DFT results

DFT-r2SCAN run on Mg2Ag5Sn (I4/mmm) finished: optical reflectivity R at 450 nm = 76 %, optical reflectivity R at 550 nm = 82 %, optical reflectivity R at 633 nm = 83 %, optical reflectivity R at 650 nm = 83 %
r²SCAN+rVV10 run on Y5SiTe4 (I4/m) finished: optical reflectivity R at 450 nm = 29 %, optical reflectivity R at 550 nm = 29 %, optical reflectivity R at 633 nm = 26 %, optical reflectivity R at 650 nm = 25 %
DFT-r2SCAN run on Zr₃Au₂Al₄ (C2/m, No. 12) finished: optical reflectivity R at 450 nm = 45 %, optical reflectivity R at 550 nm = 49 %, optical reflectivity R at 633 nm = 52 %, optical reflectivity R at 650 nm = 53 %
r²SCAN+rVV10 run on Na₃Sr₂YbBi₃ (Amm2, No. 38) finished: optical reflectivity R at 450 nm = 45 %, optical reflectivity R at 550 nm = 42 %, optical reflectivity R at 633 nm = 37 %, optical reflectivity R at 650 nm = 36 %
DFT-r2SCAN run on LaRh₆SiSb₃ (P6̄m2, No. 187) finished: optical reflectivity R at 450 nm = 52 %, optical reflectivity R at 550 nm = 54 %, optical reflectivity R at 633 nm = 51 %, optical reflectivity R at 650 nm = 51 %
DFT-r2SCAN run on Sc₁₀C₃Bi₄ (I4/mmm, No. 139) finished: optical reflectivity R at 450 nm = 37 %, optical reflectivity R at 550 nm = 33 %, optical reflectivity R at 633 nm = 33 %, optical reflectivity R at 650 nm = 33 %
DFT-r2SCAN run on Rh₂IrS₆ (C2/m, No. 12) finished: optical reflectivity R at 450 nm = 50 %, optical reflectivity R at 550 nm = 48 %, optical reflectivity R at 633 nm = 44 %, optical reflectivity R at 650 nm = 43 %
r²SCAN+rVV10 run on CaPdBi₃ (Amm2, No. 38) finished: optical reflectivity R at 450 nm = 52 %, optical reflectivity R at 550 nm = 64 %, optical reflectivity R at 633 nm = 69 %, optical reflectivity R at 650 nm = 69 %
DFT-r2SCAN run on CaGaSi (P63/mmc) finished: optical reflectivity R at 450 nm = 45 %, optical reflectivity R at 550 nm = 44 %, optical reflectivity R at 633 nm = 36 %, optical reflectivity R at 650 nm = 35 %
DFT-r2SCAN run on Sr₂Pd₃Zn₅ (Ibam, No. 72) finished: optical reflectivity R at 450 nm = 59 %, optical reflectivity R at 550 nm = 72 %, optical reflectivity R at 633 nm = 74 %, optical reflectivity R at 650 nm = 74 %
DFT-r2SCAN run on Sc₃Cu₂Zn₄ (C2/m, No. 12) finished: optical reflectivity R at 450 nm = 44 %, optical reflectivity R at 550 nm = 50 %, optical reflectivity R at 633 nm = 61 %, optical reflectivity R at 650 nm = 63 %
DFT-r2SCAN run on La₅RuAg₂ (Pbam, No. 55) finished: optical reflectivity R at 450 nm = 48 %, optical reflectivity R at 550 nm = 57 %, optical reflectivity R at 633 nm = 58 %, optical reflectivity R at 650 nm = 58 %